{"formula": "O2Zr", "sg": "#136", "case": "temperature: 600", "xc": "Boltzmann equation in PET-MAD (on a structure that the potential relaxed and DFT didn't)", "average κ_L at 600 K (MLIP, BTE) [W/mK]": 8.20, "phonon thermal conductivity in the direction of highest conductivity at 600 K from Boltzmann transport calculations with an ML potential [W/mK]": 10.10, "κ_L along the lowest-κ direction at 600 K (MLIP, BTE) [W/mK]": 7.20, "lattice thermal conductivity anisotropy ratio κ_max/κ_min at 600 K (BTE, machine-learned potential)": 1.41, "average isotopically pure lattice thermal conductivity at 600 K (BTE, machine-learning potential) [W/mK]": 8.20, "MLIP-BTE average phonon linewidth normalized by frequency at 600 K [%]": 5.0}
{"formula": "Be2CaO8V2", "sg": "#147", "case": "temperature: 600", "xc": "Boltzmann equation in PET-MAD, on a structure that the potential relaxed and DFT didn't", "average κ_L at 600 K (MLIP, BTE) [W/mK]": 4.12, "phonon thermal conductivity in the direction of highest conductivity at 600 K from Boltzmann transport calculations with an ML potential [W/mK]": 4.53, "κ_L along the lowest-κ direction at 600 K (MLIP, BTE) [W/mK]": 3.28, "lattice thermal conductivity anisotropy ratio κ_max/κ_min at 600 K (BTE, machine-learned potential)": 1.38, "average isotopically pure lattice thermal conductivity at 600 K (BTE, machine-learning potential) [W/mK]": 4.12, "MLIP-BTE average phonon linewidth normalized by frequency at 600 K [%]": 3.1}